monoclinic HfO2 in P21/c, Si substitutional on Hf adjacent to a La substitutional on Hf, charge 0, spin 1/2, about C1 symmetry, nucleus: Hf with 7 O at 2.04 to 2.23 Å, 2.17 Å from the atom with the most spin; PBEsol on HSE06 geometries (remark: a lower, rearranged state exists; the isotropic part lacks core polarization); isotropic hyperfine coupling constant of ¹⁷⁷Hf -8.58 MHz; ¹⁷⁷Hf anisotropic hyperfine parameter b (A∥ = a + 2b) -0.40 MHz